Calculated properties

Task: estimate the PBEsol+DMFT at 600 K with U = 4 eV and a fixed double counting result for NiPd6B (R-3) (u: 4.0, double counting: fixed, bands: pbesol, kelvin: 600).
Answer: magnetic ions' share of the states at the poorer edge of the gap by DMFT, taken as 0 if there is no gap or a wide band sets it 0.00 %

Task: estimate the PBEsol+DMFT at 600 K with a fixed double counting result for CoPd5In9 (P31m) (double counting: fixed, kelvin: 600).
Answer: magnetic ions' share of the states at the poorer edge of the gap by DMFT, taken as 0 if there is no gap or a wide band sets it 0.00 %

Task: estimate the PBEsol+DMFT at 600 K result for Rh3V2O10 (P42/mnm) (double counting: following, bands: pbesol, kelvin: 600).
Answer: magnetic ions' share of the states at the poorer edge of the gap by DMFT, taken as 0 if there is no gap or a wide band sets it 0.00 %

Task: estimate the PBEsol+DMFT at 600 K with a fixed double counting result for Ti2Fe2Co2SnGe (P4mm) (double counting: fixed, bands: pbesol, kelvin: 600).
Answer: magnetic ions' share of the states at the poorer edge of the gap by DMFT, taken as 0 if there is no gap or a wide band sets it 0.00 %